Formula	Space group	System	Method	Remark	Result
amorphous HfAl2O5	-	one N2 molecule, at one cell's bottleneck, in a ring of 4 Al, 1 Hf and 5 O atoms, centred 1.92 Å from the nearest atom of the undisturbed glass, closest contact N to Hf 2.29 Å	rev-vdW-DF2 on r2SCAN+rVV10 geometries	not checked against measurements; a learned potential made the glass; for the intact gas, which may also react with the glass; counted from a lower form of the glass	diffusion barrier (highest point on the lowest-barrier path through the glass, relative to the lowest-energy site) 2.38 eV
N(CH3)3 adsorbed on the Al/Ru-terminated RuAl(110) surface	-	-	r2SCAN+rVV10//rev-vdW-DF2	the same calculation in rev-vdW-DF2 missed its lab check; the slab's lower magnetic state isn't used	surface binding energy of the adsorbate, Eb (negative if bound) -1.25 eV; reaction energy to form it from the gases CH4, NH3 and H2 1.71 eV
amorphous SiO2 with 4.1 OH/nm²	-	band of the O-H stretch of OH bonded to Si (2 modes per cell) at the reacting site before the step O-H* + SiMe3(NC4H8) → O-SiMe2(NC4H8)* + CH4, supercell cross-section 1.5 nm²	r2SCAN+rVV10	such values missed their lab check in r2SCAN+rVV10; one small patch, and a learned potential made the glass	intensity-weighted harmonic frequency ΣI_iω_i/ΣI_i 3847 cm^-1; Morse-estimated fundamental ν01 3663 cm^-1; harmonic frequency with H replaced by D 2802 cm^-1
CdTe	F-43m	compression ∥ [110], all other σij = 0	RPBE	past the first instability in r2SCAN	compressive Cauchy stress at a compressive strain of 12% 5.12 GPa; compressive Cauchy stress at a compressive strain of 14% 6.21 GPa; compressive Cauchy stress at a compressive strain of 16% 7.46 GPa; compressive Cauchy stress at a compressive strain of 18% 8.65 GPa; compressive Cauchy stress at a compressive strain of 20% 9.97 GPa; compressive Cauchy stress at a compressive strain of 22% 10.6 GPa
amorphous indium gallium zinc oxide with an atomic ratio of In:Ga:Zn = 1:1:2	-	O atom (neighbours Zn at 1.87 Å (which has 3 O), Zn at 1.96 Å (4 O), Zn at 1.97 Å (5 O), In at 2.26 Å (5 O); 2.96 Å from the defect) at an O vacancy (charge +2; the missing O was bonded to 1 Ga and 2 Zn; nearest metals Zn at 2.4 Å, Zn at 2.5 Å, Ga at 3.0 Å, Zn at 3.1 Å and Ga at 3.3 Å), 1 eV smearing, energy calibration from the experimental ZnO peak position	r2SCAN with a full core hole	such values missed their lab check; a learned potential made the glass	O K-edge absorption onset at a cross section of 0.25 Mb 531.76 eV; centre of gravity of the oxygen K-edge X-ray absorption spectrum over 528–548 eV 538.87 eV; location of the 1st of 3 maxima in the O K-edge absorption cross-section 535.0 eV; E_peak (O K-edge XAS, 2nd of 3 peaks) 539.9 eV; position of the 3rd of 3 oxygen K-edge X-ray absorption peaks 544.2 eV
substitutionally Nb-doped MgZnO2 (Pmc21), Nb_Zn on 3.12% of the Zn sites, 6.6×10²⁰ cm⁻³	-	ordered alloy, periodically repeated neutral dopants, lattice constants fixed at the undoped r2SCAN values, no SOC	TASK on r2SCAN geometries	not checked against measurements	calculated average majority-spin Nb d-level energy in the gap above the valence-band edge 3.15 eV; calculated onset of the majority-spin Nb d-derived gap states above the VBM 3.14 eV; calculated top of the majority-spin-channel Nb d defect band in the gap, referenced to the VBM 3.16 eV; occupancy of the majority-spin Nb d-like gap state 100 %; share on Nb of the majority-spin Nb d level in the gap 81 %
molybdenite (MoS2)	P63/mmc	defect pair of a substitutional Re impurity at the Mo site and a substitutional P impurity at the S site, 2H polytype, at the measured lattice, charge 0, atom: P with 1 Re at 2.42 Å, 2 Mo at 2.44 Å and 2 S at 3.13 Å, part of the defect	PBEsol ΔSCF on r2SCAN geometries	such values missed their lab check, which had only other elements	P 2p XPS chemical shift vs. P on the S site (q = -1) 0.65 eV
amorphous InGaZnO4 (cooled at 270 K/ps)	-	Zn atom (bonded to 4 O; 2.54 Å from the defect) at interstitial H (charge +1; as a hydroxyl; nearest metals Ga at 2.4 Å, Zn at 2.5 Å, Ga at 3.2 Å, Ga at 3.3 Å and In at 3.4 Å)	HSE06 on r2SCAN geometries	such values missed their lab check; a learned potential made the glass	⁶⁷Zn NMR quadrupolar coupling parameter C_Q -24.1 MHz
amorphous In-Ga-O with In:Ga = 1:1	-	Ga atom (bonded to 5 O at 1.84 to 2.02 Å), defect-free quenched configuration #5	LAK on r2SCAN geometries	such values missed their lab check; a learned potential made the glass; the sign means little, as η is near 1	⁷¹Ga quadrupolar coupling constant C_Q -8.9 MHz
an extra Y atom in amorphous SiOCN with 11% H	-	charge +2, Fermi level at mid-gap, mean over cells' lowest sites	PBEsol on r2SCAN geometries	not checked against measurements; the glass is a bond-switching model	solution energy relative to bulk Y 0.33 eV; solution energy (atomic Y reference) -4.28 eV
bare AlN(10-10)	-	C atom (bonded to 2 H and C, and to Al of the surface) of intact adsorbed AlEt3, coverage 1.08 per nm²	HSE06 ΔSCF on r2SCAN+rVV10 geometries	not checked against measurements; partly dissociated, with a bond stretched by over 18%; at best metastable, as a reacted form is lower	C 1s core-level shift vs. C bonded to 2 H, C and Al in gas-phase Al(C2H5)3 -0.16 eV
amorphous In-Zn-O with In:Zn = 1:3	-	O atom (bonded to 2 In and 3 Zn; to 1 In and 3 Zn without the defect; 3.27 Å from the defect) at an O vacancy (charge +2; the missing O was bonded to 1 In and 2 Zn; nearest metals Zn at 2.2 Å, In at 2.2 Å, Zn at 2.2 Å, Zn at 2.5 Å and Zn at 2.8 Å)	LAK on r2SCAN geometries	such values missed their lab check; a learned potential made the glass; the sign means little, as η is near 1	oxygen-17 quadrupolar coupling C_Q -2.08 MHz
reaction PtCl2(CO)2(g) + Si2Cl6(g) → Pt(SiCl3)Cl(CO)2(g) + SiCl4(g)	-	-	transition-state theory with Eckart tunneling on PW6B95-D3(BJ)//ωB97X-D3(BJ)	not checked against measurements	decadic logarithm of the reaction rate constant in cm³ per molecule per second at 100 °C in the high-pressure limit -40.6; decadic logarithm of the reaction rate constant in cm³ per molecule per second at 200 °C in the high-pressure limit -35.4; decadic logarithm of the reaction rate constant in cm³ per molecule per second at 300 °C in the high-pressure limit -32.0; decadic logarithm of the reaction rate constant in cm³ per molecule per second at 400 °C in the high-pressure limit -29.5
Co_Al substitutional defect at the coincidence interface between RhAl(110) and O-terminated SiO2(0001) (α-quartz)	-	solute coverage 1 atom per 1.25 nm², 10:6 coincidence cell, 0° rotation, SiO2 strained 0.9% and -1.1%	RPBE	not checked against measurements; an idealized interface, with no sites tried inside the SiO2; the partner has distorted	segregation energy at the most stable site, relative to a substitutional site in bulk RhAl (negative = favorable segregation) 0.47 eV
HfO2/SiO2 on Si(110)	-	O atom (bonded to 3 Hf at 1.97 to 2.27 Å; 2.7 Å from the defect's centre; 1.2 Å into the amorphous HfO2 from the SiO2/HfO2 interface nearest the channel's upper face) at an O vacancy (charge +2; 0.9 Å into the amorphous HfO2 from the SiO2/HfO2 interface nearest the channel's upper face) in a stack	HSE06 ΔSCF	atoms' shifts narrowly missed their lab check; one small model of the interface; includes a wider rearrangement of the stack	EB(O 1s, with defect) − EB(O 1s, same atom without defect) 0.93 eV
superlattice of alternating (111) layers of perovskite BaTiO3 and CaTiO3	-	1 and 1 cation planes in turn, stress-free, space group R3	r2SCAN+rVV10	not checked against measurements	average length of the bonds to barium 2.770 angstrom; shortest Ba–X bond (X = any bonded atom) 2.666 angstrom; CN_eff(Ba) 11.6; maximum barium offset with respect to its site in the ideal structure 0.12 angstrom; average length of the bonds to calcium 2.563 angstrom; shortest Ca–X bond (X = any bonded atom) 2.499 angstrom
gas-phase dissociative ionization e⁻ + SeMe(SMe) → SeMe + SMe⁺ (rearranged) + 2 e⁻	-	-	ωB97M-V//ωB97X-D3(BJ)	not checked against measurements	thermochemical onset at 0 K 10.19 eV
amorphous indium gallium zinc oxide with an atomic ratio of In:Ga:Zn = 1:4:1	-	O atom (bonded to 3 Ga; 3.71 Å from the defect) at an O vacancy (charge +2; the missing O was bonded to 3 In and 1 Ga; nearest metals In at 2.4 Å, In at 2.5 Å, In at 2.5 Å, Ga at 2.5 Å and Ga at 3.2 Å)	r²SCAN	such values missed their lab check; a learned potential made the glass; includes a lasting rearrangement of the glass; the sign means little, as η is near 1	oxygen-17 quadrupolar coupling C_Q -4.41 MHz; electric-field-gradient (EFG) asymmetry η 0.94
the reaction Al(C2H5)3* → Al(C2H5)2* + C2H5* on Al-terminated Al3Ta(110) precovered with 17.9 Ta per nm²	-	1.4 nm² cell	optB88-vdW//rev-vdW-DF2	the same calculation in rev-vdW-DF2 missed its lab check on clean surfaces' barriers; no saddle, as the path falls straight to the products; the top lies below the separated reactants or products	Ea,app along the proposed path (gas-phase reactant as reference) -3.31 eV
monoclinic ZrO2	-	substitutional Ag impurity at the Zr site, spin-polarized, total moment 1 μB at charge state +2 and 0 μB at charge state +1, not the lowest-energy structure but a metastable one at charge state +1	DD-r2SCAN	the same atoms are lower as another defect; the host itself traps this carrier about as well	ε(2+/1+) − Ev 0.76 eV; Ec − ε(2+/1+) 5.25 eV
reaction Co(tmeda)Cl2* → Co(CH3N(CH2)CH2CH2N(CH3)CH3)Cl2* + H* on Si-terminated CoSi2(111) precovered with 2.7 N(CH3)2 per nm²	-	1.49 nm² cell, tmeda: tetramethylethylenediamine	harmonic transition-state theory on r2SCAN+rVV10//rev-vdW-DF2	the same calculation in rev-vdW-DF2 missed its lab check on clean surfaces' barriers; a bond is so stretched that an adsorbate may be little more than its pieces; includes a transfer of charge that depends on the cell, and is probably overstated; may be too fast, as any rise to the separated fragments isn't counted; further bonds break past the saddle	log₁₀ of the forward rate constant kf (s⁻¹) at 200 °C -6.8; log₁₀ of the forward rate constant kf (s⁻¹) at 300 °C -3.4; log₁₀ of the forward rate constant kf (s⁻¹) at 400 °C -1.0
NiCl2(10-14)	-	reaction Ni* + 2 Cl* + 2 NH3(g) → Ni vacancy + Ni(NH2)2(g) + 2 HCl(g) at a top Ni atom (originally bonded to 5 Cl), 1.44 nm^2 surface supercell	RPBE//r2SCAN+rVV10	r2SCAN+rVV10 missed its lab check on which materials etch; another spin state is close in energy; its electronic state is in doubt	overall reaction energy per removed atom 3.25 eV
Ir	Fm-3m	(111) cleavage with Re replacing Ir atoms at the fracture plane, Re coverage 3.91 atoms nm⁻² or 1 per 4 primitive 1×1 cells, no net cell charge, cleavage through a 2.22 Å interlayer gap	r2SCAN+rVV10 on r2SCAN geometries	not checked against measurements	relaxed W_sep (total for the two surfaces) 6.13 J m⁻²
gaseous Cu(nacnac)(N2)	-	name: (N,N'-dimethyl-2,4-pentanediiminato)(dinitrogen)copper	binary-encounter-Bethe (BEB) theory on G0W0 levels//ωB97X-D3(BJ)	not checked against measurements	peak total electron-impact ionisation cross-section 30.9 Å²; electron impact energy at maximum σ_ion 82 eV
amorphous In-Ga oxide (In:Ga = 2:1)	-	O atom (bonded to 3 In and 1 Ga; 2.48 Å from the defect) at interstitial H (charge +1; as a hydroxyl; nearest metals In at 2.6 Å, In at 2.6 Å, In at 2.8 Å, Ga at 2.8 Å and Ga at 3.0 Å)	LAK on r2SCAN geometries	such values missed their lab check; a learned potential made the glass	oxygen-17 quadrupolar coupling C_Q -2.16 MHz
O/NiSi(010) (coverage 14.2 atoms nm⁻², clean starting surface, Pnma cell with b shortest)	-	reaction 1/2 O2(g) → O(surface), 1.13 nm^2 surface supercell	rev-vdW-DF2//r2SCAN+rVV10	not checked against measurements; a rebuilt layer, which a real surface needn't reach; the starting surface has a lower form	ΔEr averaged over coverage from 0 to this value -3.91 eV; avg. reaction energy, initial coverage 10.6 nm⁻², final coverage as stated -3.98 eV
gas-phase conversion of B(CH3)3 to B(CH3)2(OCH2CH3) via protonolysis by CH3CH2OH with release of CH4	-	-	ωB97X-D3(BJ)	-	r(B–O) for the bond formed in the first product 1.37 angstrom; Mayer bond index for the B-O bond formed in the first product 1.35; Hirshfeld atomic charge of boron in product 1 0.22 e; interatomic distance R(H-C) of the newly created bond in the second product 1.10 angstrom; Mayer bond order of the new H-C bond in the second product 1.00
ZrSiO4	I41/amd	defect pair of a missing O atom and a substitutional N impurity at the O site, lowest formation energy configuration for each q	DD-r2SCAN	not checked against measurements	defect relaxation volume in charge state -1 at EF = E_VBM -0.3 Å3; relaxation volume in charge state -1 with the Fermi level at the conduction band minimum -4.6 Å3; dE_f/dε_∥ ((001) biaxial strain, tension positive, charge state -1, EF = E_VBM) -10 meV/%; minimum ∂E_form/∂ε over orientations, uniaxial tension along [100] with lateral relaxation, charge state -1, Fermi level at Ev -16 meV/%; maximum strain derivative of the defect formation energy over orientations, uniaxial tension along [100], charge state -1, Fermi level at the VBM 7 meV/%
ferroelectric LiNbO3	R3c	Au on Nb's site	G0W0@r2SCAN + r2SCAN relaxation energies	spin-orbit coupling matters here, and is left out; less sure for a partly filled d or f shell; the host's gap is unsure; not converged with the cell's size; not checked against measurements	ε(0/2−) − Ev 2.61 eV
gas-phase conversion of Ru(OH)2F3 to Ru(OH)3F2 via protonolysis by H2O with release of HF	-	-	CCSD(T)//ωB97X-D3(BJ)	the same calculation in ωB97M-V missed its lab check on transition metals' reaction enthalpies	enthalpy of reaction at 298 K -31.2 kJ mol⁻¹
intermediate species in the vapor-phase ligand exchange of W(CH3)F5 with Al(CH3)3 producing W(CH3)2F4 and Al(CH3)2F	-	singlet, with both the reactant and the product bonds	ωB97X-D3(BJ)	-	W–F distance (bond broken in the reaction) 2.23 angstrom; MBO(W–F) for the bond broken during the reaction 0.30; Al–C distance (bond broken in the reaction) 2.34 angstrom; MBO(Al–C) for the bond broken during the reaction 0.30; r(W–C) for the bond made in the reaction 2.23 angstrom; Mayer bond order of the W–C bond formed in the reaction 0.87
beta-Si3N4	P63/m	B on Si's site, neutral, 1 unpaired electron, 1e20 defects/cm³, averaged over directions	PBEsol (partly with r2SCAN force constants) + T-matrix and Boltzmann transport	the same calculation in r2SCAN missed its lab check; leaves out scattering by the defect's spin or reorientation; this method makes the pure crystal's conductivity far too high; sensitive to a small gap between the defect's levels	phonon thermal conductivity kph at 300 K for a Casimir length of 20 nm 19.5 W/(m·K); phonon thermal conductivity kph at 300 K for a Casimir length of 100 nm 43.7 W/(m·K); phonon thermal conductivity kph at 300 K for a Casimir length of 1000 nm 84.7 W/(m·K)